First-principles data

According to r2SCAN, the D019 SnNi3 (21-30) surface (nonmagnetic calculation) has a surface energy γ of 1.68 J/m^2. At the r2SCAN level, the (10-12) surface of CaZn2 (space group P63/mmc) shows a surface energy γ of 0.90 J/m^2. At the r2SCAN+rVV10 level, the (210) surface of Cs4Te3S3 (space group P21) shows a surface energy γ of 0.27 J/m^2. According to r2SCAN+rVV10, the BiLa2NaSeS (01-13) surface (space group P-3m1, no. 164) has a surface energy γ of 0.62 J/m^2. At the r2SCAN level, the MnTa2B2 (301) surface (space group P4/mbm, no. 127) shows a surface energy γ of 3.32 J/m^2. According to r2SCAN, the (11-24) surface of SrBeSi (space group P63/mmc) has a surface energy γ of 0.99 J/m^2. At the r2SCAN+rVV10 level, the TcMo2 (110) surface (space group P42/mmc, no. 131) shows a surface energy γ of 3.57 J/m^2. According to r2SCAN+rVV10, the Mg3GeSe4 (001) surface (space group P4/nmm, no. 129) has a surface energy γ of 0.39 J/m^2. According to r2SCAN, the IrOsRe6 (10-10) surface (space group P-3m1, no. 164) has a surface energy γ of 3.08 J/m^2. According to r2SCAN+rVV10, the AlInAg2Te4 (102) surface (space group I-4, no. 82) has a surface energy γ of 0.45 J/m^2. At the r2SCAN level, the AuAg2Ge2Si3P6 (100) surface (space group I-42m, no. 121) (remark: may be polar) shows a surface energy γ of 0.99 J/m^2. According to r2SCAN+U, the (11-20) surface of LuMgFeO4 (space group R3m) has a surface energy γ of 1.34 J/m^2. According to r2SCAN, the (103) surface of NiZnAl4 (space group P4/mmm) (no spin) has a surface energy γ of 0.96 J/m^2. At the r2SCAN level, the SnZnCu2Se2S2 (100) surface (space group Fmm2, no. 42) shows a surface energy γ of 0.44 J/m^2. At the r2SCAN level, the W2PN (10-12) surface (space group P-6m2, no. 187) shows a surface energy γ of 1.65 J/m^2. According to r2SCAN+rVV10, the InCdHgCuS4 (102) surface (space group I-4, no. 82) has a surface energy γ of 0.59 J/m^2.